First-principles data

## bare Ir(111) slab, surface Ir atom (bonded to H and 9 Ir; 0.1 Å above the adsorbate-free surface's top heavy atom) beside reacted Ru(EtCp)2 (split into C14H17Ru (on Ir) and H (on Ir)), coverage 0.98 per nm²
r²SCAN on r²SCAN+rVV10 geometries results
remark: other products may be lower
ground-state QTAIM charge of Ir: -0.01 e
q_Bader(Ir) with the core hole (hole charge included): -0.20 e